First-principles data

Formula; Space group; Functional; E_f [eV per atom]
Li2Au; R3m; PW91; -0.28
Hf4WN5; I4/mmm; PET-MAD-S 1.6 (machine-learned potential); -1.48
Sr2CaGa3Sn3H3; R3; PET-OMat-S+D3(BJ) (machine-learned potential); -0.49
MgHgBe3S5; R3m; GGA-PBEsol; -0.85
NaLiAl2Se4; C2221; r²SCAN; -1.21
dolomite-type SrB2SnO6; -; PW91; -2.51
BaSrZrSnO6; F-43m; GGA-PBEsol; -2.85
MgZnO2; P4/nmm; GGA-PBE; -2.01
BaCu3Ru4O12; Im-3; SevenNet-l3i5 (machine-learned potential); -1.01
Al2TaNbO8; P2; GGA-PBE; -2.86
TaNbAsP; Imm2; GGA-PBE; -0.80
TaNbW2; F-43m; GGA-PBEsol; -0.07
In4B4As3P5; Pmm2; GGA-PBEsol; 0.12
Pt2Co2SiGe3; Pm; revTPSS; -0.50
Ti2MnCN2; P3m1; MACE-MPA-0 (machine-learned potential); -1.06
HfTiMoN3; P3m1; WC; -1.59